According to HSE06 hybrid DFT, the (100) surface of Ti2Si [I4/mcm] (6.1 Å film) has a vacuum work function of 2.83 eV.
According to HSE06 hybrid DFT, a (110)-oriented film of Rb3Bi (thickness of about 10 Å, with substitution of the outermost Rb by Na) (remark: doubtful) has a vacuum work function of 3.23 eV.
At the DFT (PBEsol) level, the (10-10) face of Sc3RuGa2Al3 [P-62m] (17.2 Å thick film) shows a vacuum work function of 3.65 eV.
According to SG4, a (001)-oriented film of AlSn4 (≈13-Å-thick layer) has a vacuum work function of 4.13 eV.
At the r²SCAN+rVV10 level, the (11-20) face of theta-TaN [P-6m2] (8.8 Å thick film) shows a vacuum work function of 4.67 eV. In the lab, TaN (phase not stated) shows a work function of 4.3 eV (film, approximate, gate metal).
According to BEEF-vdW, the (010) surface of ScBiS2 [C2/c] (9.1 Å film) has a vacuum work function of 4.54 eV.
At the WC level, the (11-20) face of Sr2NiCu [R3m] (4.2 Å thick film) shows a vacuum work function of 2.02 eV.
According to r²SCAN+rVV10, the (101) face of MgMn2Rh3 [P4/mmm] (11.4 Å thick film) has a vacuum work function of 4.03 eV.
According to HSE06 hybrid DFT, a (001)-oriented film of RhPt3In (thickness ≈ 8 Å, indexed as {110} in the underlying tetragonal cell, Al substituted for the outermost In) has a vacuum work function of 5.18 eV.
According to HSE06 hybrid DFT, the (100) face of Nb6WRh [I4/mmm] (4.6 Å thick film) has a vacuum work function of 4.35 eV.
At the WC level, the (001) face of SrPd4In6 [I-42m] (10.0 Å thick film) shows a vacuum work function of 3.89 eV.
According to AM05, the (001) face of CoPd2 [Immm] (12.1 Å thick film) has a vacuum work function of 4.50 eV.
According to HSE06 hybrid DFT, substitutional antimony on the titanium site in a sheet of HfZrTi2S8 (on 1 of 6 sublattice sites) has a vacuum work function of 6.08 eV.
At the SCAN+rVV10 level, the (100) face of MoPt8 [I4/mmm] (8.3 Å thick film) shows a vacuum work function of 5.55 eV.
At the HSE03 level, a 2D sheet of WOF3 shows a vacuum work function of 5.36 eV.
At the r2SCAN meta-GGA level, the (001) surface of Pt5NiCu6 [Immm] (5.7 Å film) shows a vacuum work function of 5.20 eV.
At the mBEEF level, a (100)-oriented film of Y8Ag2Ga (thickness t ≈ 8 Å (ordered-cell indices)) shows a vacuum work function of 3.27 eV.
According to r2SCAN meta-GGA, a (001)-oriented film of ordered Ta0.8Nb0.2C (thickness of about 9 Å, with substitution of the outermost Ta by Ti) has a vacuum work function of 3.85 eV.
At the HSEsol level, the (110) surface of Ni2AuCu [P4mm] (3.8 Å film) (remark: doubtful) shows a vacuum work function of 4.84 eV.
According to DFT (PBEsol), the (010) face of Au6Ag2In [C2/m] (4.2 Å thick film) has a vacuum work function of 4.92 eV.
According to DFT (PBEsol), the (11-20) face of Hf3VAl2C2 [P3m1] (6.3 Å thick film) has a vacuum work function of 3.38 eV.
At the vdW-DF-cx level, the (110) face of RuIr4Co3 [P4/mmm] (3.7 Å thick film) (remark: doubtful) shows a vacuum work function of 4.85 eV.
According to BEEF-vdW, the (100) face of LaZr2Ir2 [I4/mmm] (6.8 Å thick film) has a vacuum work function of 3.84 eV.
According to r²SCAN+SOC, the (010) face of Ca2PdAu [P2_1/m] (4.5 Å thick film) has a vacuum work function of 3.13 eV.
According to optB88-vdW, the (010) face of K2Cd3SnP4 [Cm] (6.4 Å thick film) has a vacuum work function of 4.26 eV.
According to HSE06 hybrid DFT, the (100) face of ZrGaSe [P4/nmm] (5.5 Å thick film) has a vacuum work function of 3.94 eV.
At the DFT (PBEsol) level, a (110)-oriented film of La5AgZn4 (≈8-Å-thick layer) shows a vacuum work function of 3.18 eV.
At the DFT (PBEsol) level, the (110) surface of TaNb2Al [P4/mmm] (9.5 Å film) shows a vacuum work function of 4.84 eV.
At the DFT (PBEsol) level, the (110) surface of TiAl8 [I4/mmm] (12.2 Å film) shows a vacuum work function of 4.16 eV.
At the r2SCAN meta-GGA level, the (11-20) face of UHg2 [P6/mmm] (7.6 Å thick film) shows a vacuum work function of 4.00 eV.
According to HSE06 hybrid DFT, the (110) surface of Ba2MgAu [P4/mmm] (8.5 Å film) has a vacuum work function of 2.39 eV.
At the mBEEF level, a (100) film of SrPtAuSn2 (about 9 Å thick (on the ordered crystal's own axes), with Ge for the outermost Sn) shows a vacuum work function of 4.14 eV.